HfZr<sub>3</sub>O<sub>8</sub> (hafnium zirconium oxide) (space group P1, #1) by MACE-MPA-0 (machine-learned potential) → bulk modulus 191 GPa